compound	space group	system	functional	remark	result
Ag₃Sb(100) surface	Pmmn, No. 59	12.0 Å film	GGA-PBE	doubtful: it includes the strain energy of another functional's geometry	E_surf 0.42 J/m^2
AlAs₂Ga₂In₅N₆	Imm2, No. 44	-	GGA-PBEsol	-	ΔH_mix relative to In₃GaN₃As (Amm2) and Al₃GaN₃As (Amm2) 38.57 meV per atom
Bi₂SSeTe	R3m, No. 160	2D slab, 2 layers	LDA	doubtful	EA 4.78 eV
AlInSe₄Zn	I4̄, No. 82	-	GGA-PBEsol	doubtful: it includes the strain energy of another functional's geometry	formation energy -0.66 eV per atom